First-principles data

r²SCAN+rVV10 gives a parallel bilayer of CdCl2 with its upper layer shifted 5/6 of the cell's long diagonal from AbC CaB stacking (sites lettered from the bottom, anions in capitals, AbC AbC is at 1/3) (remark: not checked against measurements) a stacking energy relative to AbC AbC of 37.50 meV per unit cell and an interlayer distance between facing atomic planes of 3.380 angstrom. r²SCAN+rVV10 gives a bilayer of ZrSSe (Se-Zr-S from the bottom) on ZrS2 in AbC CaB stacking (sites lettered from the bottom, anions in capitals, strained to a common lattice) (remark: not checked against measurements) a stacking energy relative to AbC AbC of 78.14 meV per unit cell, an interlayer distance between facing atomic planes of 3.638 angstrom and an electrostatic potential of the top vacuum region relative to the bottom one of 73.1 mV. LDA gives a bilayer of SnSSe (S-Sn-Se from the bottom) in AbC CaB stacking (stacking listed bottom to top, anions in uppercase) (remark: not checked against measurements) a stacking energy relative to AbC AbC of 92.63 meV per unit cell, an interlayer distance between facing atomic planes of 3.648 angstrom and an electrostatic potential of the top vacuum region relative to the bottom one of 584.7 mV. optB86b-vdW predicts that a parallel heterobilayer of MgBr2 on HfSe2 with AbC BcA stacking (stacking written from the bottom layer up, anion sites capitalized, lattice mismatch fully accommodated by strain) (remark: not checked against measurements; sensitive to the choice of valence shells) has a stacking energy relative to AbC AbC of 10.56 meV per unit cell and an interlayer distance between facing atomic planes of 3.259 angstrom. LDA predicts that the AbC BcA-stacked SnSSe/ZrSe2 heterobilayer with SnSSe on top, ordered S-Sn-Se from the bottom (stacking written from the bottom layer up, anion sites capitalized, lattice mismatch fully accommodated by strain) (remark: not checked against measurements; rough, as the gap is nearly or fully closed) has a stacking energy relative to AbC AbC of 39.41 meV per unit cell, an interlayer distance between facing atomic planes of 2.907 angstrom, an electrostatic potential of the top vacuum region relative to the bottom one of 130.7 mV, an interlayer shear frequency ωS in the rigid-layer model of 12.5 cm-1 and a rigid-layer LBM frequency of 32.6 cm-1. optB86b-vdW gives a vertically stacked bilayer of SnSSe over SnS2 (SnSSe ordered Se-Sn-S from below) at the midway point between AbC AbC and AbC BcA stacking (stacking written from the bottom layer up, anion sites capitalized, lattice mismatch fully accommodated by strain) (remark: not checked against measurements; sensitive to the choice of valence shells) a stacking energy relative to AbC AbC of 25.82 meV per unit cell and an interlayer distance between facing atomic planes of 3.159 angstrom. HSE06-D3(BJ) on r²SCAN+rVV10 geometries predicts that a MgBr2-on-SnSe2 parallel bilayer in the intermediate stacking midway between AbC AbC and AbC BcA (stacking written from the bottom layer up, anion sites capitalized, lattice mismatch fully accommodated by strain) (remark: not checked against measurements; sensitive to the layer spacing, which this method didn't relax) has a stacking energy relative to AbC AbC of 20.12 meV per unit cell. rev-vdW-DF2 predicts that a bilayer of ZrSSe (Se-Zr-S from the bottom) on ZrSe2 in AbC CaB stacking (sites lettered from the bottom, anions in capitals, strained to a common lattice) (remark: not checked against measurements; sensitive to the choice of valence shells) has a stacking energy relative to AbC AbC of 92.49 meV per unit cell and an interlayer distance between facing atomic planes of 3.585 angstrom. LDA gives SnSSe stacked AbC CaB on a PtSe2 layer, its Se side down and S side up (Se-Sn-S) (stacking written from the bottom layer up, anion sites capitalized, lattice mismatch fully accommodated by strain) (remark: not checked against measurements) a stacking energy relative to AbC AbC of 109.62 meV per unit cell, an interlayer distance between facing atomic planes of 3.641 angstrom and an electrostatic potential of the top vacuum region relative to the bottom one of -226.6 mV. rev-vdW-DF2 predicts that the AbC CaB stacking of parallel MgCl2 on ZrS2 (stacking written from the bottom layer up, anion sites capitalized, lattice mismatch fully accommodated by strain) (remark: not checked against measurements) has a stacking energy relative to AbC AbC of 56.40 meV per unit cell, an interlayer distance between facing atomic planes of 3.579 angstrom and an electrostatic potential of the top vacuum region relative to the bottom one of 119.3 mV. rev-vdW-DF2 gives a parallel bilayer of CdBr2 midway between AbC AbC and AbC BcA stacking (sites lettered from the bottom, anions in capitals) (remark: not checked against measurements; sensitive to the choice of valence shells) a stacking energy relative to AbC AbC of 14.49 meV per unit cell and an interlayer distance between facing atomic planes of 3.272 angstrom. r²SCAN+rVV10 predicts that a PtSSe/SnS2 stack with the upper layer slid 1/6 of the long diagonal away from AbC CaB stacking, PtSSe uppermost in Se-Pt-S order from the bottom (sites lettered from the bottom, anions upper-case, strained to a shared lattice, AbC AbC at 1/3) (remark: not checked against measurements) has a stacking energy relative to AbC AbC of 47.22 meV per unit cell, an interlayer distance between facing atomic planes of 3.528 angstrom and an electrostatic potential of the top vacuum region relative to the bottom one of -783.3 mV.